Calculations on a Zn atom (with a share of the trapped electrons; neighbours O at 1.97, 2.04 and 2.12 Å; nearest metal Ga at 2.42 Å; 1.68 Å from the defect) at an O vacancy (charge 0; the missing O was bonded to 1 In, 1 Ga and 1 Zn; nearest metals Zn at 1.7 Å, Ga at 1.7 Å, In at 2.5 Å, Ga at 2.6 Å and In at 2.9 Å) in a-InGaZnO4 with r2SCAN (remark: a learned potential made the glass; includes a lasting rearrangement of the glass) yield an increase in s-electron count within the atomic sphere relative to the same atom without the defect of 0.08.